Simulation summary

We ran DFT (r2SCAN) on a freestanding 0.73 nm (111) film of cubic wolfram in Im-3m, no. 229 (8-atomic-layer-thick film) (remark: not checked against measurements; magnetic here, unlike the bulk, perhaps spuriously) and found that its excess energy over the bulk crystal (0 K) is 1.086 eV/atom and its excess energy per nominal surface area (0 K) is 3.99 J/m².